orthorhombic GaAl2Ag3Sc3Li3 (space group Imm2) was studied in DFT (PBEsol), where its volume per atom equals 16.3 Å³ per atom.
monoclinic C3IN (space group P21/m) was studied in rVV10, where its volume per atom equals 20.4 Å³ per atom.
Within r²SCAN+D3(BJ), orthorhombic AlInMgO4 (space group Imma) is found to have a volume per atom of 11.0 Å³ per atom.
trigonal AuBa2 (space group P-3m1) was studied in WC, where its volume per atom equals 45.1 Å³ per atom.
Within SevenNet-0 (machine-learned potential), tetragonal ordered HgSn0.5Si0.5Sb2 (space group I-4) is found to have a volume per atom of 34.1 Å³ per atom.
CoPdNi4 (space group Cmmm) (+2.25% biaxial strain in the (001) plane) was studied in DFT (r2SCAN), where its volume per atom equals 11.6 Å³ per atom.
Within DFT (r2SCAN), tetragonal SnCd3Te4 (space group I-42m) is found to have a volume per atom of 37.9 Å³ per atom.
triclinic InLiNa2Br2Cl4 (space group P1) was studied in DFT (r2SCAN), where its volume per atom equals 26.5 Å³ per atom.